Simulation summary

Calculations on HCOOH* dissociation into HCO* and OH* on F-precovered Mo(110) (7.1 F/nm²) (cell cross-section 1.12 nm^2) with r²SCAN+rVV10//rev-vdW-DF2 (remark: the same calculation in rev-vdW-DF2 missed its lab check on clean surfaces' barriers; the barrier may be too high, as the path starts above the reactants' lowest state; the layer rearranges into a higher form than its reference, and a lower one may exist) yield an E_TS(covered) − E_TS(clean), both relative to the gas phase of 0.37 eV.

With rev-vdW-DF2, we obtain for the elementary step N₂O* → N₂* + O* on EtCp-covered Ru(0001) (1.9 EtCp nm⁻²) (cell cross-section 1.59 nm^2) (remark: this method missed its lab check on clean surfaces' barriers; the barrier may be too high, as the path starts above the reactants' lowest state; the saddle has no imaginary mode on a rigid slab; the saddle is mainly another motion than the bond's breaking; the clean surface's value is doubtful; the clean surface's cell may differ in width) an E_TS(covered) − E_TS(clean), both relative to the gas phase of 0.20 eV.

With r²SCAN+rVV10//rev-vdW-DF2, we obtain for the dissociation of adsorbed MoO₂Cl₂ into adsorbed MoO₂Cl and Cl on O-covered, Si-terminated tetragonal MoSi₂(112) (7.3 O nm⁻²) (cell cross-section 1.24 nm^2) (remark: the same calculation in rev-vdW-DF2 missed its lab check on clean surfaces' barriers; the layer has a lower arrangement that the search missed; the surface itself rearranges; may include a further rebuilding of the surface; the clean surface's value is doubtful) an E_TS(covered) − E_TS(clean), both relative to the gas phase of -0.54 eV.

With RPBE//rev-vdW-DF2, we obtain for the reaction Cu(acac)2* → Cu(acac)* + acac* on Al-terminated θ-CuAl2(001) precovered with 1.6 acac per nm² (1.83 nm² cell, acac: acetylacetonate) (remark: the barrier may be far too high, as the path may not begin at the reactant's lowest pose; the saddle has no imaginary mode on a rigid slab; the surface itself rearranges; the clean surface's value is doubtful; it binds differently on the clean surface) an E_TS(covered) − E_TS(clean), both relative to the gas phase of 2.06 eV.

Calculations on the reaction RuO4* → RuO3* + O* on Al-terminated RuAl(100) precovered with 16.7 O per nm² (cell cross-section 1.07 nm^2) with optB88-vdW//rev-vdW-DF2 (remark: the same calculation in rev-vdW-DF2 missed its lab check on clean surfaces' barriers; the layer has a lower arrangement that the search missed; the surface itself rearranges; the layer rearranges into a lower form than its reference; a reactant or product has no intact minimum; it binds differently on the clean surface) yield an E_TS(covered) − E_TS(clean), both relative to the gas phase of 3.63 eV.

Calculations on the dissociation of CH₂CCC* into CH₂C* and C2* on the Ni/Si-terminated NiSi(111) surface precovered with 13.0 Si atoms per nm² (cell cross-section 1.16 nm^2) with optB88-vdW//rev-vdW-DF2 (remark: the same calculation in rev-vdW-DF2 missed its lab check on clean surfaces' barriers; the clean surface was searched harder than the layer) yield an E_TS(covered) − E_TS(clean), both relative to the gas phase of 0.54 eV.

Calculations on the reaction Si3H8* → SiH3SiH2* + SiH3* on Si-terminated C54-TiSi2(111) precovered with 8.8 Si per nm² (cell cross-section 1.36 nm^2) with r²SCAN+rVV10//rev-vdW-DF2 (remark: the same calculation in rev-vdW-DF2 missed its lab check on clean surfaces' barriers; it binds differently on the clean surface) yield an E_TS(covered) − E_TS(clean), both relative to the gas phase of 0.88 eV.

Calculations on the reaction Al(CH3)3* → Al(CH3)2* + CH3* on Al/Sc-terminated Al3Sc(111) precovered with 8.6 Cl per nm² (cell cross-section 1.16 nm^2) with r²SCAN+rVV10//rev-vdW-DF2 (remark: the same calculation in rev-vdW-DF2 missed its lab check on clean surfaces' barriers; it binds differently on the clean surface) yield an E_TS(covered) − E_TS(clean), both relative to the gas phase of 1.48 eV.

With optB88-vdW//rev-vdW-DF2, we obtain for HCHO* → HCO* + H* on Ir(111) at a MeCp precoverage of 1.9 nm⁻² (cell cross-section 1.61 nm^2) (remark: the same calculation in rev-vdW-DF2 missed its lab check on clean surfaces' barriers; the saddle is mainly another motion than the bond's breaking; the clean surface's cell may differ in width; the clean surface's value is doubtful) an E_TS(covered) − E_TS(clean), both relative to the gas phase of 0.02 eV.

With RPBE//rev-vdW-DF2, we obtain for the reaction Rh(acac)(cod)* → Rh(cod)* + acac* on Rh(111) precovered with 5.7 NH per nm² (1.57 nm² cell, acac: acetylacetonate, cod: 1,5-cyclooctadiene) (remark: it binds differently on the clean surface; the clean surface's value is doubtful) an E_TS(covered) − E_TS(clean), both relative to the gas phase of 2.68 eV.

With RPBE//rev-vdW-DF2, we obtain for the reaction Al(C2H5)3* → Al(C2H5)2* + C2H5* on Al/Ni-terminated NiAl(110) precovered with 1.8 (Cp) per nm² (cell cross-section 1.64 nm^2) (remark: only an estimate, as no saddle converged; the clean surface's cell may differ in width) an E_TS(covered) − E_TS(clean), both relative to the gas phase of 0.15 eV.

With optB88-vdW//rev-vdW-DF2, we obtain for the reaction SiH2I2* → SiH2I* + I* on Si-terminated PtSi(011) (axes b < a < c) precovered with 3.8 CH2CHCH2 per nm² (cell cross-section 1.58 nm^2) (remark: the same calculation in rev-vdW-DF2 missed its lab check on clean surfaces' barriers; the barrier may be too high, as the path starts above the reactants' lowest state; it binds differently on the clean surface) an E_TS(covered) − E_TS(clean), both relative to the gas phase of 0.66 eV.

With r²SCAN+rVV10//rev-vdW-DF2, we obtain for the reaction SiH3N(CH3)2* → SiH2N(CH3)2* + H* on Si-terminated CoSi2(111) precovered with 16.1 Si per nm² (1.12 nm² cell) (remark: the same calculation in rev-vdW-DF2 missed its lab check on clean surfaces' barriers; the clean surface was searched harder than the layer; the clean surface's value is doubtful; it binds differently on the clean surface) an E_TS(covered) − E_TS(clean), both relative to the gas phase of 0.26 eV.

With RPBE//rev-vdW-DF2, we obtain for the splitting of surface-bound Ir(CH₂CHCH₂)₃ into surface-bound Ir(CH₂CHCH₂)₂(CH₂CHCH) and H on the Al/Ir-terminated (110) face of IrAl already carrying 2.8 CH₂CHCH₂ adsorbates per square nanometer (cell cross-section 1.79 nm^2) (remark: the clean surface was searched harder than the layer; it binds differently on the clean surface) an E_TS(covered) − E_TS(clean), both relative to the gas phase of 0.92 eV.

With r²SCAN+rVV10//rev-vdW-DF2, we obtain for the reaction Co(CO)2* → Co(CO)* + CO* on Co/Si-terminated CoSi(100) precovered with 8.5 SiCl per nm² (cell cross-section 1.17 nm^2) (remark: the same calculation in rev-vdW-DF2 missed its lab check on clean surfaces' barriers; the layer rearranges into a higher form than its reference, and a lower one may exist; the search may have missed a lower arrangement of the layer; only an estimate, as no saddle converged; the slab's lower magnetic state isn't used; the clean surface's value is doubtful) an E_TS(covered) − E_TS(clean), both relative to the gas phase of 1.36 eV.